Formula; Space group; Theory; Result
Ba2Ag4Sn3Ge; P-4m2; r2SCAN meta-GGA; "free-carrier plasma energy without interband screening 4.62 eV; minimum principal-axis bare plasma energy ħω_p,min 3.31 eV; lowest plasmon energy ħω_pl 10.85 eV; −ε1/ε2 at 633 nm 0.67; total solar absorptance of an opaque surface 38 %; visible light transmission (VLT) through a 10 nm film 49 %"
TiIrP; P21/m; r2SCAN meta-GGA; DOS at EF 0.35 per eV per atom
Y3Zn2Ga9; Immm; r2SCAN meta-GGA; "electron occupation of the 4p subshell per gallium atom 2.3; normalized first moment of the occupied Ga 4p projected density of states about EF -3.87 eV"
Ba3CrSb2O9; P-3m1; r2SCAN+U; "Vzz(Cr) -0.68 ×10²¹ V/m²; EFG asymmetry parameter η at the Cr site 0.00; Cr NQCC (absolute value) 2.48 MHz; highest ν_NQR(Cr) 1.24 MHz; Vzz(Sb) -1.32 ×10²¹ V/m²; EFG asymmetry parameter η at the Sb site 0.00"
Mn2Ni9Ir; P4/mmm; r2SCAN meta-GGA; ΔEf -0.13 eV/atom
CaNi2In9; P6/mmm; r2SCAN meta-GGA; "ε1 at 633 nm -18; imaginary part of the relative permittivity at 633 nm 25"
BaGdI4; C2/c; r2SCAN+rVV10; "Gd–I nearest-neighbor distance 3.25 Å; Ba–I nearest-neighbor distance 3.48 Å"
MnRhIrO6; P-31c; r2SCAN+U; "mean Bader effective charge QB of Mn 1.83 e; mean Bader effective charge QB of Rh 1.64 e; mean Bader effective charge QB of Ir 2.08 e; mean Bader effective charge QB of O -0.92 e"
SrGa2Se2S2; Cccm; r2SCAN+rVV10; "K/μ 1.61; longitudinal sound velocity vL 4.10 km s⁻¹; shear-wave speed cs 2.39 km s⁻¹; average acoustic velocity 2.65 km s⁻¹; Debye temperature 270 K; κ_min 0.58 W m⁻¹ K⁻¹"
PuRhH3; Pm-3m; r2SCAN meta-GGA; "μ_0M_s 1.29 T; DOS spin polarization at EF 74 %"
K4LiNp3O12; I4/mmm; r2SCAN+U; volume 15.4 Å³ per atom
V4O5F7; P1; HSE06 hybrid DFT; computed min. direct gap 2.65 eV
Co(BF4)F; C2/c; r2SCAN+U; mean combined spin moment of each Co atom and the polarization it induces 3 μB
MnCoRhGa; F-43m; r2SCAN meta-GGA; incompressibility 169 GPa
Ac3Ga2CrO9; P-3m1; r2SCAN+U; "m*_DOS (electrons) 1.0 mₑ; Nc at 300 K 2.5e+19 cm⁻³; energy difference from the first conduction band to the next with the same spin 0.33 eV; mh* 4.7 mₑ; mh* (DOS) 5.6 mₑ; valence-band effective DOS at 300 K 3.3e+20 cm⁻³"
Ta3V2Ga3; P63/mcm; r2SCAN meta-GGA; "Ta 5d contribution to N(EF) in states per eV per Ta atom 0.62; V 3d contribution to N(EF) in states per eV per V atom 0.60; Ga 4s contribution to N(EF) in states per eV per Ga atom 0.036; Ga 4p contribution to N(EF) in states per eV per Ga atom 0.084"